First-principles data

Formula  Space group  Case  Method  Result
TbY₂Pd (110)  Pnma  -  r²SCAN  E_vac − EF 3.3 eV
ScTi₃N₄  Pm3̄m  -  r2SCAN+rVV10  B0 278 GPa
potassium thioarsenate (K₃AsS₄)  I4̄3m  spin polarization neglected  HSEsol  theoretical minimum direct band gap 3.23 eV; mass per unit volume 2.43 g/cm³
BiPtTe (210)  P2₁3  -  RPBE  surface energy σ 0.3 J/m²
Ba2La2O5  C2/m  -  r²SCAN  formation energy -3.3 eV atom⁻¹
LiInGeO4  Pnma  -  HSE  theoretical minimum direct band gap 4.26 eV; theoretical Eg (with SOC) 4.26 eV
SrBi2Te4  R-3m  -  HSE  theoretical energy gap 1.3 eV
NaCdSbS₃  C2/c  neutral vacancy on the S sublattice (V_{S})  r2SCAN+rVV10  total magnetic moment change ΔM upon vacancy formation 0.00 μ_B